compound; system; method; remark; energy of removal at the most favourable site found, using surface ligands where any are needed [eV]
β-Si3N4(10-10) surface bearing 4.5 NH2 and 4.5 NH per nm², with 3.0 HCl per nm² adsorbed; removal of one surface atom as NH3(g), 1.32 nm² cell; HSE06//r2SCAN+rVV10; "not checked against measurements; an upper bound"; 1.21